Calculated properties

Ca₄NAsTe (Cmcm, no. 63) by DD-r²SCANH -> calculated band gap 1.83 eV